Simulation summary

Calculations on the gas-phase dissociation Cu(NEtMe)⁻ → Cu⁻ + NEtMe with ωB97M-V//ωB97X-D3(BJ) (remark: not checked against measurements) yield a dissociation energy at 0 K of 1.59 eV.
Calculations on a suspended (100)-oriented film, 0.55 nm in thickness, of iridium silicide IrSi [Pnma] (6 atomic layers, both faces Si-terminated and cut 1.00 Å above the next Ir layer, 300 K, current along [010]) with r²SCAN (remark: not checked against measurements) yield a ballistic conductance per width (Fermi level shifted by -0.2 eV) of 5.69 G₀/nm, a ballistic conductance per width (Fermi level shifted by -0.1 eV) of 4.96 G₀/nm, a ballistic conductance per width (Fermi level shifted by +0.1 eV) of 2.14 G₀/nm and a ballistic conductance per width (Fermi level shifted by +0.2 eV) of 2.96 G₀/nm.
Calculations on single Sn adatom on a free-standing h-BN monolayer containing a single N vacancy (where it lands from below) with r²SCAN+rVV10 yield a Bader charge of Sn of 0.25 e, a Hirshfeld moment of Sn of 0.43 μB, a net spin moment of 1 μB and a shortest Sn-B distance of 2.28 Å.
With r²SCAN+rVV10, we obtain for the reaction Si-Si + H2 → Si-H + H-Si of one molecule with one Si-Si bond in a-SiC:H with 42 at.% H (modeled as Si₄₀C₄₄H₆₀) (at one 2.41 Å bond picked as typical, with the attacked Si bonded to 3 C and 1 Si, and the leaving Si to 3 C and 1 Si at angles of 100°, 104° and 118° to the bond) (remark: barely checked against measurements; the glass is a bond-switching model; other bonds change too; probably about 0.2 eV too low, to judge by coupled cluster on molecules; the highest of 4 saddles; the search may have missed a lower form) a transition-state energy (relative to the free gas and the empty glass) of 3.97 eV.
With r²SCAN, we obtain for an O atom (bonded to 3 Hf at 2.06 to 2.22 Å; 3.0 Å from the defect's centre; 3.2 Å into the monoclinic HfO2(001) from the electrode's outer plane) at interstitial O (2.1 Å into the monoclinic HfO2(001) from the electrode's outer plane) in a stack of m-HfO₂(001) between two Ti₃AlC(001) contacts (remark: one small model of the interface; includes a wider rearrangement of the stack; the stack's own moments are left out) a Bader charge of O (ground state) of -1.37 e and a gain of electrons on the atom with a core hole (in the bands within about 1 eV of the Fermi level) of 0.00.
Calculations on a C atom (in C5H9O2; bonded to 2 C and O) of reacted acetylacetone (enol) (turned into C5H9O2 (with H from the slab, on Si)) on silicon (100) surface in the 2×1 reconstruction with one hydrogen atom bonded to each dimer atom (coverage 0.85 per nm²) with PBEsol ΔSCF on r²SCAN+rVV10 geometries (remark: other products may be lower) yield a core-level C 1s binding energy (from the vacuum level of the adsorbate-free surface, calibrated to one measured line) of 290.65 eV.
Calculations on an O atom (bonded to 3 In and 1 Ga at 2.09 to 2.30 Å) in amorphous In-Ga-Zn oxide (In:Ga:Zn = 4:1:1) (defect-free, quenched sample 1) with r²SCAN (remark: such values missed their lab check; a learned potential made the glass; the sign means little, as η is near 1) yield a quadrupole coupling C_Q of ¹⁷O of 3.49 MHz and a field-gradient asymmetry η of 0.96.
With HSE06-D3(BJ)//r²SCAN+rVV10, we obtain for the reaction [C5H13O2Si]* + Hf(MeCp)2Me(OMe) → Me* + [C5H13O2Si]Hf(MeCp)2(OMe)* (Hf(MeCp)2Me(OMe) = methoxo(methyl)bis(methylcyclopentadienyl)hafnium) at a full inhibitor layer of trimethoxy(propyl)silane (bound by Si(nPr)(OMe)3 + H* → SiC5H13O2* + CH4O; 2.5 per nm²) on amorphous HfO₂ with 6.7×10¹⁴ OH/cm² (1.19 nm² cell) (remark: not checked against measurements; from a constrained structure, not a true saddle; one patch of a glass that a learned potential made) a transition-state energy (relative to the separated reactants) of 2.58 eV and an activation barrier (from the adsorbed state) of 3.42 eV.
Calculations on the loss of one H atom from adsorbed CH₃C(C)CHC(C)CH₃ to the Ru(0001) surface, leaving CH₃C(C)CHC(C)CH₂* and H*, at an oxygen precoverage of 3.9 atoms per nm² (1.02 nm² cell) with rev-vdW-DF2 (remark: the layer rearranges into a higher form than its reference, and a lower one may exist) yield a C-H distance in the transition state (breaking bond) of 1.63 Å, a magnitude of the transition state's imaginary frequency (rigid slab) of 827 cm-1, a net Bader charge on the adsorbate in the transition state of -0.96 e and a zero-point correction to the forward barrier of -0.14 eV.
With r²SCAN ΔSCF on r²SCAN+rVV10 geometries, we obtain for a Cl atom (bonded to Mo, and to Rh of the surface) of intact adsorbed MoO2Cl2 on adsorbate-free Rh(111) (coverage 1.01 per nm²) (remark: not checked against measurements; at best metastable, as a reacted form is lower) a core-level Cl 2p3/2 binding-energy shift (relative to Cl bonded to Mo in gaseous MoO2Cl2, after adding the adsorbate-free surface's work function) of -2.84 eV, an initial-state part of the Cl 2p3/2 shift (relative to Cl bonded to Mo in gaseous MoO2Cl2, after adding the adsorbate-free surface's work function) of 0.20 eV and a final-state (screening) part of the Cl 2p3/2 shift (relative to Cl bonded to Mo in gaseous MoO2Cl2, after adding the adsorbate-free surface's work function) of -3.04 eV.
With LAK on r²SCAN geometries, we obtain for an O atom (bonded to 2 In and 1 Ga at 1.80 to 2.14 Å) in amorphous InGaZnO4 (cooled at 270 K/ps) (defect-free, quenched sample 4) (remark: such values missed their lab check; a learned potential made the glass) a quadrupole coupling C_Q of ¹⁷O of 5.15 MHz.
With r²SCAN ΔSCF on r²SCAN+rVV10 geometries, we obtain for a C atom (in C2H7NOZr; bonded to 3 H and N; one of 2 alike) of the adsorbed product of the step (O)2Zr(NMe2)2* + H2O → (O)2Zr(NMe2)(OH)* + HNMe2 (earlier: Zr(NMe2)4 binds at O-H and loses NMe2 as HNMe2, then the grafted group loses NMe2 as HNMe2 to another O-H) on hydroxylated monoclinic ZrO₂(-111) surface (4.5 bridging OH/nm²) (coverage 0.75 per nm²) (remark: its lab check passed, but had no case like this; the product may have lower forms) a core-level C 1s binding energy (from the vacuum level of the adsorbate-free surface, calibrated to one measured line) of 289.71 eV.
With transition-state theory on rev-vdW-DF2//r²SCAN+rVV10, we obtain for the reaction [C5H13O2Si]* + Ru(dmbd)(CO)3 → [C5H13O2Si]Ru(dmbd)(CO)2* + CO (Ru(dmbd)(CO)3 = tricarbonyl(2,3-dimethylbutadiene)ruthenium) at a full inhibitor layer of trimethoxy(propyl)silane (bound by Si(nPr)(OMe)3 + H* → SiC5H13O2* + CH4O; 2.8 per nm²), less one molecule per cell, on amorphous SiO₂ with 4.1×10¹⁴ OH/cm² (1.45 nm² cell, gas at 10 Pa) (remark: not checked against measurements; an unconfirmed saddle; one patch of a glass that a learned potential made; the slab has a lower form; with estimated vibrations) a Arrhenius activation energy of the reaction from the adsorbed state (250 °C) of 2.08 eV, a log10 of the rate constant of the reaction from the adsorbed state in s⁻¹ (250 °C) of -9.0, a log10 of the reverse rate constant in s⁻¹ (250 °C) of 11.6 and a log10 of the reaction probability per collision (250 °C) of -20.2.
With r²SCAN+rVV10, we obtain for a top Al atom (originally bonded to 2 O and 2 F) carrying 3 OCH3 (the surface has 3 F fewer) on amorphous Al₂O₃ surface with an F coverage of 7.2 nm⁻² (1.11 nm² cell) (remark: a state may be metastable; one patch of a glass that a learned potential made; the surface is metastable, as it has a lower form) a Bader charge of the Al atom of 2.58 e, a total Bader charge of the ligands of -2.58 e, an outward displacement of the Al atom of 0.68 Å, a length of the Al atom's shortest bond to the surface of 1.75 Å and a number of the Al atom's remaining bonds to the surface of 1.
Calculations on InAs (space group F-43m) doped with 6.6×10²⁰ cm⁻³ O occupying 3.7% of the As sublattice (periodic array of neutral dopants, at the undoped r2SCAN+rVV10 lattice, no spin-orbit coupling) with r²SCAN (remark: not checked against measurements; its carriers are neither clearly free nor bound) yield a shift of the valence band edge on doping (aligned at the host's cores) of -0.060 eV, a spectral weight kept by the valence band edge of 91 % and a share of the valence band edge on O of 0.9 %.
Calculations on the aqueous half-reaction [Co(C4H4O6)(H2O)4]⁺ + e⁻ ⇌ [Co(C4H4O6)(H2O)3] + H2O (ligand, in any protonation state: L-tartrate) with ωB97M-V/SMD//B3LYP-D4 with 12 explicit outer waters (remark: the method's mean absolute error on like measurements is 0.19 V) yield a standard reduction potential vs SHE of 1.51 V.
Calculations on atomic H on the Al-terminated Al3Ta(110) surface (1.4 H atoms/nm², most stable site) with RPBE on rescaled rev-vdW-DF2 geometries (remark: the same calculation in rev-vdW-DF2 missed its lab check on pure metals) yield an adsorption energy (H taken from gaseous ½ H2, negative if exothermic) of 0.15 eV.
Calculations on the gas-phase reaction Hf(MeCp)2(CH3)2 + Si(OH)2(OSiH3)2 → Hf(OSi(OH)(OSiH3)2)(MeCp)(CH3)2 + MeCpH (second reactant: a molecular model of a geminal silanol; surface modeled: silica; MeCpH: 1-methylcyclopentadiene) with r²SCAN-D4//ωB97X-D3(BJ) (remark: not checked against measurements; part of the path wasn't followed, so the barrier may be higher) yield an activation enthalpy at 298 K (from separated reactants, singlet path) of 31.3 kJ/mol.
With ωB97X-D3(BJ), we obtain for gaseous BF(OH)⁺ (singlet, cation of: fluoro(hydroxo)boron) a Hirshfeld charge on the B atom of 0.76 e, a Hirshfeld charge on the F atom of 0.03 e and a Hirshfeld charge on the hydroxo ligand of 0.21 e.
Calculations on Ti2Cu [I4/mmm] (r2SCAN structure) with r²SCAN yield a mean Fermi velocity of 4.34 ×10⁵ m/s.
Calculations on the reaction SiMe2(NMe2)2 → C6H17N2Si* + H* (by C-H scission; SiMe2(NMe2)2 = bis(dimethylamino)dimethylsilane) on bare C54 TiSi₂(001) surface (1.57 nm² cell, gas at 10 Pa) with transition-state theory on rev-vdW-DF2//r²SCAN+rVV10 (remark: this method missed its lab check on sticking probabilities; the slab has a lower form) yield a Arrhenius activation energy of the reaction from the adsorbed state (250 °C) of 0.73 eV, a log10 of the rate constant of the reaction from the adsorbed state in s⁻¹ (250 °C) of 5.0 and a log10 of the reaction probability per collision (250 °C) of -3.8.
Calculations on cobalt incorporated on the silicon sublattice in tantalum silicide TaSi₂ [P6₂22] with optB86b-vdW on r²SCAN geometries (remark: not checked against measurements) yield a solution energy (against bulk Co and bulk Si) of 0.86 eV.
Calculations on an N vacancy with added O near the interface of SiO2 on the polar faces of GaN (1.3 Å into the GaN from interface 1, the Ga face, (0001), of GaN against SiO2) with HISS (remark: one site in one model; the defect moves or rebonds away from this site; includes a wider rearrangement of the stack; its rebonding leaves an atom further out short of a bond; not checked against measurements) yield a binding energy (positive if bound) relative to a free O atom (Fermi level at the VBM of GaN) of 2.58 eV and a binding energy (positive if bound) relative to a free O atom (Fermi level at mid-gap of GaN) of 6.64 eV.
With r²SCAN-D4//ωB97X-D3(BJ), we obtain for gaseous SnCl2(C2H4) (name: dichloro(ethylene)tin) (remark: not checked against measurements) a vertical ionization energy of 9.21 eV, an adiabatic ionization energy of 8.77 eV, a vertical electron affinity of 0.72 eV, an adiabatic electron affinity (the anion is in loosely held pieces) of 1.45 eV and an anion vertical detachment energy (the anion is in loosely held pieces) of 1.87 eV.